Calculated properties

Formula  Space group  Case  Theory  Remark  Incompressibility [GPa]
Ni2AgCu2  I4mm, tetragonal  -  EAM (force field)  -  115
Ba3Mg2Cu2Sb4  P-3m1, trigonal  -  DFT-PBEsol  -  45
LaFeCuAl5  Imm2, orthorhombic  -  DFT-HSE06  -  93
V2PdAu  P4/mmm  on the lattice of V2PdCu  DFT-PBEsol  -  336
ScLiAlSn  Pmmm, orthorhombic  -  DFT-r2SCAN  -  66
Sc3SnP2  P63/mmc, hexagonal  -  HISS  -  91
spinel Co3Se4  Fd-3m  -  DFT-r2SCAN  -  115
Ga2BP2As  I-4m2, tetragonal  cell parameters taken from Al2BP2As  DFT-r2SCAN  -  96
C20H12As4S4  C2/c, monoclinic  -  r2SCAN+D3(BJ)  -  9
Ti6Y2N  P-3m1  -  DFT-PBEsol  -  83
C34H24S2  C2/c, monoclinic  -  r2SCAN+D3(BJ)  -  13
B2 ScAu  -  -  PET-OMAD-S (machine-learned potential)  -  108
MnIr4Ge6  I-42m, tetragonal  cell parameters taken from MnCo4Ge6  DFT-PBEsol  -  372
Al2Se3  I41md, tetragonal  -  MACE-MPA-0 (machine-learned potential)  -  26
PdAgZnGa  F-43m  -  DFT-HSE06  -  120
Pt2Cu3  R-3m, rhombohedral  -  EAM (force field)  -  156
Nb3Mn5Co3Al  P3m1  -  PET-OMat-S (machine-learned potential)  -  193
Nb2W4C3N3  P3m1, trigonal  -  DFT-HSE06  -  385
YFeGa5  P4/mmm, tetragonal  -  PET-OMat-S (machine-learned potential)  -  84
Cu2Ti3O8  C2/m  -  SevenNet-l3i5 (machine-learned potential)  -  114
In2Ga2SnO8  C2/m, monoclinic  -  MACE-MPA-0 (machine-learned potential)  doubtful: it relaxed to a cell whose proportions differ from the given one's by over 8%  84
LiAg4  Immm  -  DFT-PBEsol  -  90
C18H4Br4N4S4  P-1, triclinic  -  rVV10  -  19
GdCu2O4  I41/a, tetragonal  -  DFT-PBEsol  -  169
TiNi4Zn2Ge  P4/mmm  -  DFT-r2SCAN  -  175
ordered Mg0.4Zn0.6S0.4Se0.6  Imm2, orthorhombic  -  DFT-r2SCAN  -  63
Mn6PtAl  Pm-3, cubic  -  MACE-MPA-0 (machine-learned potential)  -  113
Zn2HgSe2Te  Cm, monoclinic  -  DFT-PBEsol  -  56
YCuS2  C2/m, monoclinic  -  DFT-HSE06  -  65
A15 V3Au  -  -  DFT-HSE06  -  213
ScInPbI6  P312  -  DFT-r2SCAN  -  14
HfTa3  Fm-3m, cubic  -  BEEF-vdW  -  169